Simulation summary

| compound | space group | system | theory | remark | electron band mass [m0] | measured |
|---|---|---|---|---|---|---|
| Nb2Co2GaAs | No. 122 | on the lattice of Nb2Co2GaSb | PBEsol | doubtful | 0.51 | - |
| HgPbZn8Se6Te4 | No. 5 | - | SOGGA | - | 0.16 | - |
| Kr | No. 194 | at 8 GPa | HSEsol | - | 0.34 | Kr (solid, Fm-3m) at ambient pressure: electron mass = 0.5 m_e (from Wannier series of methyl iodide impurity, impurity absorption spectra) |
| ZrTiGe2O8 | No. 82 | - | optB86b-vdW | doubtful | 6.79 | - |
| CS14 | No. 166 | +3% biaxial strain in the (0001) plane, other dimensions held | r²SCAN | - | 0.76 | - |
| Na3Cu3P2Se2S6 | P1 | - | HLE16 | doubtful | 0.81 | - |
| ZrSSe | No. 186 | - | rev-vdW-DF2 | - | 0.62 | - |
| ordered ZnP0.5As1.5 | No. 36 | - | PBEsol | - | 0.35 | - |
| MgIn2SnAs4 | P1 | - | r²SCAN | - | 0.03 | - |
| Bi2OS2 | No. 129 | - | r²SCAN | - | 0.21 | - |
| C16H20S2 | No. 2 | - | r2SCAN+rVV10 | - | 2.58 | - |
| ScHfNO2 | No. 24 | +1% biaxial strain in the (001) plane | LDA | - | 0.61 | - |